Gd on Mg's site in MgAl2O4 spinel in Fd-3m was studied in r2SCAN, where its QTAIM charge of the Gd atom with the defect in the +1 charge state equals 2.15 e.